First-principles data

In4BiTe2 (I41/amd), Cl substituting for Te, 1 in 8 by LDA => calculated energy gap between occupied and unoccupied states 0.000 eV
La<sub>4</sub>Zn<sub>3</sub>Si<sub>5</sub> (P-6m2) by HSE06 => density of states N(E) averaged over approximately E<sub>F</sub> ± 0.4 eV 0.377 states/eV per atom
α-Ti<sub>3</sub>C<sub>2</sub>Si, Be<sub>Si</sub>, 1 in 8 by r²SCAN => ΔE<sub>sub</sub> 1.3 eV
Rb<sub>2</sub>FeH<sub>4</sub> (I4/mmm) by MACE-MPA-0 (machine-learned potential) => formation energy per atom 0.0 eV per atom
Mg<sub>4</sub>CuIn (C2/c), Zn<sub>Mg</sub> (13-fold site), 1 in 16 by HSE06 => ΔE<sub>sub</sub> 0.3 eV
(0 0 1)-oriented Al surface (P4<sub>1</sub>32), 6.9 Å film by r2SCAN+D4 => surface formation energy 1.1 J m⁻²; vs measured: Al (Fm-3m): mean surface energy 1.12 J/m²
(1 1 0)-oriented CoCu<sub>8</sub> surface (I4/mmm), 10.6 Å film by HSE06 => density of states N(E) averaged over approximately E<sub>F</sub> ± 0.2 eV 0.237 states/eV per atom, spin polarization near the Fermi level -6.63 %, maximum spin magnetic moment on a single atom 1.975 Bohr magnetons
(1 0 0)-oriented MgAgZn<sub>2</sub> surface (I-4m2), 4.1 Å film by LDA (remark: doubtful: it includes the strain energy of another functional's geometry) => surface formation energy 1.0 J m⁻²
(1 1 0)-oriented Pt<sub>2</sub>NiCu<sub>3</sub> surface (C2/m), 10.1 Å film by r²SCAN => electron work function 4.7 eV
(1 0 0)-oriented V<sub>3</sub>PtN surface (C2/m), 8.8 Å film by PET-OMat-S (machine-learned potential) => surface formation energy 2.5 J m⁻²
Au7Cu2 (P-62m), (10-10) surface, 20.0 Å film by BEEF-vdW => density of states N(E) averaged over approximately E<sub>F</sub> ± 0.2 eV 0.271 states/eV per atom
Cu2GeO3 (Cc), (010) surface, 10.6 Å film by PBEsol => VBM depth below vacuum 6.1 eV
(0 0 1)-oriented delta-PtBi<sub>2</sub> surface, 10.4 Å film by PBEsol => surface formation energy 0.9 J m⁻²
Lu<sub>4</sub>Te<sub>3</sub>S<sub>3</sub>O (C2) by r²SCAN (remark: doubtful: the cell and its end members may not have kept one structure) => formation energy referenced to the C2/m phases of Lu<sub>4</sub>Te<sub>3</sub>S<sub>4</sub> and Lu<sub>4</sub>Te<sub>3</sub>O<sub>4</sub> 76.61 meV per atom
Ca<sub>2</sub>Pt<sub>3</sub>InGa<sub>4</sub> (P-4m2), V<sub>Pt</sub>[0] (8-fold site), 30-atom cell by PBEsol => density of states N(E) averaged over approximately E<sub>F</sub> ± 0.4 eV 0.460 states/eV per atom
Y<sub>4</sub>InSe<sub>2</sub>S (I4/mmm) by r²SCAN => V/N 25 Å³/atom